Simulation summary

Calculations on Li2TaSbO6 (space group R3) with PBE yield a density of 6.384 g/cm³, a mean distance to the nearest neighbour of 1.981 Å, a lattice constant a of 5.188 Å, a lattice constant c of 13.81 Å and a mean distance from the Sb site to its 6 nearest neighbours of 2.006 Å.

Calculations on tetragonal Ti2BaKO6 (space group #123) ((001)-plane biaxial strain: +1.6%) with LDA yield a density of states within about 0.2 eV of the Fermi level of 0.493 states/eV per atom, an energy relative to the unstrained cell of 6.208 meV/atom and a mean in-plane stress, positive in tension of 5.341 GPa.